Simulation summary

HSE06 + Boltzmann transport with a constant mean free path run on rammelsbergite (NiAs2) (Pnnm), r2SCAN structure, axes c < a < b (remark: not checked against measurements) finished: relative resistivity change in a transverse magnetic field (orbital effect, averaged over three axes, B times mean free path of 100 T nm) = 0.93 %, relative resistivity change in a transverse magnetic field (orbital effect, averaged over three axes, B times mean free path of 1000 T nm) = 33 %, three-axis-averaged longitudinal orbital magnetoresistance at Bλ = 100 T·nm = 0.42 %, three-axis-averaged longitudinal orbital magnetoresistance at Bλ = 1000 T·nm = 12 %